Calculated properties

With DFT (PBEsol), we obtain for GaAs (Tl knock-on, strain −0.25%) a Frenkel pair energy of 4.82 eV and a relaxation volume of the pair of -4.05 Å^3.